First-principles data

At the DD-RSH-CAM level, a P interstitial (P(i)) in Al4Sb3As (#215) (alloy with an ordered atomic arrangement) (remark: a lower state may be missing; a further charge may be stable; this method missed its lab check) shows a lowest stable charge of -1 e.

At the DD-RSH-CAM level, a substitutional Sb impurity at the S site (Sb(S)) in Ge4SeS3 (#2) (atomically ordered alloy, substitution at the 2i Wyckoff site, 3 neighbouring Ge atoms, average site–Ge distance 2.44 Å) (remark: a further charge may be stable; this method missed its lab check) shows a lowest stable charge of -1 e.

According to DFT-HSE06, a substitutional C impurity at the Bi site (C(Bi)) in BiSbTe3 (#10) (alloy with an ordered atomic arrangement) (remark: a charge may not be stable; this method missed its lab check) has a lowest stable charge of -1 e.